DFT results

compound & space group & case & functional & remark & formation energy per atom [eV per atom] & observed \\
\hline
PbGeCO & P3m1 & - & PBE & doubtful: it includes the strain energy of another functional's geometry & 0.44 & - \\
Hf₈C₅ & R3̄m & - & PBE & - & -0.83 & - \\
BiNb₂SbS₄ & P3̄m1 & - & revPBE & doubtful: it includes the strain energy of another functional's geometry & -0.73 & - \\
Co₃Cu₃Sb₂ & P4̄m2 & - & MACE-MPA-0 (machine-learned potential) & - & 0.13 & - \\
Pb₃Si₃C₂ & P3m1 & - & PW91 & doubtful: it includes the strain energy of another functional's geometry & 1.50 & - \\
MgCuSbBr & P4/mmm & - & PET-OMat-S (machine-learned potential) & - & -0.23 & - \\
RbCuAlN₂ & P4̄m2 & - & PBE & - & -0.09 & - \\
ScNbN₂Cl₂ & P6̄m2 & - & rev-vdW-DF2 & - & -1.15 & - \\
HfWN₂ & P6̄m2 & - & LAK & - & -0.94 & - \\
LaIr3Ge2 & P6/mmm & - & optB86b-vdW & - & -0.66 & - \\
Sn₂Re₂S₇Se & P3m1 & - & PBE+D3(BJ) & - & -0.25 & - \\
GaInNSb & R3m & - & rev-vdW-DF2 & - & -0.11 & - \\
Li₄Pt₂AgAl & R3̄m & - & PBEsol & - & -0.42 & - \\
PdNi3Ge2Si2 & Pm & - & PBEsol & - & -0.48 & - \\
Y₂Ge₂Te₅ & P3̄m1 & P3̄m1 chemical order, 43% hetero-pairs & r²SCAN+rVV10 & doubtful: it includes the strain energy of another functional's geometry & -0.85 & - \\
cadmium(II) selenide & Fm3̄m & initial structure: rock salt & SevenNet-0 (machine-learned potential) & doubtful: it includes the strain energy of another functional's geometry & -0.47 & CdSe (α, P63mc): formation enthalpy -139 kJ/mol (298.15 K, from vapour pressure at 813-1013 K, Knudsen effusion) \\
HgZnSeTe & R3m & - & PBE & - & -0.15 & - \\
tungsten mononitride & P6₃mc & - & SevenNet-l3i5 (machine-learned potential) & - & -0.26 & WN (δ, WC-type, P-6m2): formation enthalpy -24.5 kJ/mol (298 K) \\
Fe₆GeAs & R3̄m & - & PBE & doubtful: it includes the strain energy of another functional's geometry & 0.03 & - \\
HfW₂GeO₈ & P4/mmm & - & PBEsol & - & -2.09 & - \\
NbVN₂ & Ama2 & - & PBE & - & -1.11 & - \\
silver antimony ditelluride & R3̄m & - & PBEsol & - & -0.08 & AgSbTe2 (Fm-3m): formation enthalpy -44.5 kJ/mol, or -0.115 eV/atom (298 K, EMF) \\
Mo₂VN₃ & Pmn2₁ & - & PET-OMat-S (machine-learned potential) & - & -0.71 & - \\
Nb₈C₃N₅ & Pmmm & - & PBE & - & -0.88 & - \\